When Cd1 F1 Na1 O1 (P4/mmm) is calculated with DFT (r2SCAN), the calculated energy band gap is 0.51 eV.
We ran r2SCAN+rVV10 on Cu1 F4 Li1 (P21/c) and found that its ρ is 3.87 g/cm3, its energy above the lowest-energy combination of other phases is 56 meV per atom and its atomization energy per atom is 3.72 eV per atom.
We ran DFT (PBE) on Ac1 Pu1 Sn1 (I4/mmm) and found that its ρ is 9.62 g/cm3, its energy above the lowest-energy combination of other phases is 29 meV per atom, its atomization energy per atom is 3.87 eV per atom and its electronic DOS g(EF) is 1.90 per eV per atom.
When B4 C1 Ta2 V1 (R-3m) is calculated with DFT (r2SCAN), the mean atomic volume is 9.1 Å³/atom.
When Cs1 Mn1 P1 (P4/nmm) is calculated with DFT (PBE), the E_f is -0.43 eV per atom.
We ran DFT (r2SCAN) on Mg2MnPCl3 (P3m1) and found that its E_f is -1.58 eV per atom.
When LiBaYSe3 (Cmcm) is calculated with r2SCAN+rVV10, the mean atomic volume is 26.2 Å³/atom.
We ran RPBE on BaMnON (P4/nmm) (compare: mixture) and found that its V_RPBE is 15.62 Å³/atom, its ΔEf (RPBE) is -1.233 eV per atom and its maximum local magnetic moment (RPBE) is 3.07 μB.